Computed values

crystal  space group  case  functional  mean outward shift of the defect site's first shell of neighbours [Å]  largest shift of a host atom [Å]
tetragonal AgRbBr3  I4/m, tetragonal  neutral silver vacancy (V_{Ag}) (site 2 of 2), periodic cell with 30 atoms  r2SCAN meta-GGA  0.142  0.385
tetragonal VMg6CaO8  P4/mmm, tetragonal  neutral magnesium vacancy (Vac_{Mg}) (site 1 of 3), periodic cell with 32 atoms  r2SCAN meta-GGA  0.117  0.156
Ca2InBi5  I4/mmm  neutral Ca-on-In antisite, 32-atom cell  r2SCAN meta-GGA  0.015  0.202
monoclinic Al3GaIn4N8  Cm, monoclinic  neutral nitrogen vacancy (V_{N}) (site 3 of 8), periodic cell with 32 atoms  r2SCAN meta-GGA  0.086  0.338